Calculated properties

Calculations on amorphous 55ZrO2–25TiO2–20HfO2 (mol%) with r²SCAN with HSE06's shift (remark: a learned potential made the glass) yield a computed Tauc gap of 4.37 eV and a RI at 633 nm of 2.230.
With r²SCAN with HSE06's shift, we obtain for amorphous As26Ge13Se35S26 (remark: a learned potential made the glass) a RI at 1550 nm of 2.511.